DFT results

HfMoN2 in P-6m2
functional: SCAN
remark: doubtful
Fermi-surface average of vF: 2.734 10⁵ m/s

Ba2TiSnO6 in P4/mmm
functional: LDA+U
remark: doubtful
directionally averaged hole effective mass (harmonic mean): 1.382 m₀

CeRu4P12 in Im-3, at 6 GPa
functional: LDA
lowest Γ-point phonon frequency excluding acoustic modes (imaginary reported as negative): 94.87 1/cm

CdMnCl4, sheet, uniaxially strained in-plane by +2%, normal to a shortest lattice vector
functional: PBE
net magnetic moment μ: 0.8 Bohr magnetons per atom

FeCoPtNi in Pmmm, +3% shear strain between [010] and [100]
functional: PBEsol
DOS near EF (about ±0.2 eV): 0.719 states/eV per atom
Fermi-surface average of vF: 3.532 10⁵ m/s
DOS spin polarization near EF: -44.52 %
maximum site-projected spin moment: 2.835 Bohr magnetons
E_strain: 6.251 meV/atom
tangential stress: 5.484 GPa

K2Ge2Br3I3 in Cm
functional: PBE+D3(BJ)
directionally averaged hole effective mass (harmonic mean): 0.075 m₀

NaZn2Ge2 in I4/mmm, +1% uniaxial strain along [001]
functional: PBEsol
cell length a: 4.163 angstrom
unit cell dimension c: 10.82 angstrom
theoretical density: 5.295 g/cc
avg. NN distance rNN: 2.647 angstrom
shortest center-to-vertex distance in the Na coordination polyhedron: 3.193 angstrom
maximum first-shell Na–neighbour separation r_max: 3.413 angstrom

Sc5GaN6 in P-3m1
functional: r2SCAN
remark: without LO-TO splitting
highest Γ-point phonon frequency: 681 1/cm

Rb2InScF6 in Fm-3m
functional: PET-MAD-S 1.6 (machine-learned potential)
mean atomic volume: 19 Å³ per atom

AuBr, sheet, +2% biaxial strain in its plane
functional: PBE
remark: without LO-TO splitting
highest Γ-point phonon frequency: 233 1/cm

ZrVTe8 in P422
functional: PET-OMat-S (machine-learned potential)
formation energy per atom: -0.4 eV atom⁻¹

ScTaC2 in P4/mmm
functional: PBEsol
mean atomic volume: 11 Å³ per atom

WMo3C4 in Pmm2, biaxially strained by +2.4% in the (001) plane
functional: SevenNet-0 (machine-learned potential)
mean atomic volume: 11 Å³ per atom

rutile (TiO2), +2.4% biaxial strain in (110), no Poisson relaxation
functional: PET-OMat-S (machine-learned potential)
E_strain: 21.50 meV/atom
mean biaxial stress (tension positive): 12.57 GPa

PtNiS2 in Pmmm, biaxially strained by -3% in the (001) plane
functional: PBE
mean atomic volume: 17 Å³ per atom

Pb3SiGe4 in P-43m
functional: PET-MAD-S 1.6 (machine-learned potential)
incompressibility: 50 GPa

IrAgCu2 in P2/m
functional: LDA
calculated band gap Eg: 0.0 eV

NaGaSe2 in I4/mcm
functional: PBEsol
remark: without LO-TO splitting
highest Γ-point phonon frequency: 284 1/cm

AgAuBi2 in Immm
functional: MACE-MPA-0 (machine-learned potential)
lowest Γ-point phonon frequency excluding acoustic modes (imaginary reported as negative): 38.89 1/cm

Sc5InN6 in P4/mmm
functional: PBE0
calculated band gap Eg: 1.9 eV

Mo6NiS8 in R-3
functional: PBEsol
remark: doubtful
DOS near EF (about ±0.4 eV): 0.674 states/eV per atom
DOS spin polarization near EF: -15.73 %

Cs2BaSnBr2Cl4 in I4/mmm
functional: LDA
calculated minimum direct band gap: 3.078 eV

K2PdBr4 in P4/mmm
functional: PBEsol
remark: doubtful
ε(0): 6

Ta2Nb3N5 in P-6m2
functional: optB86b-vdW
remark: doubtful: it includes the strain energy of another functional's geometry
formation energy per atom: -1.4 eV atom⁻¹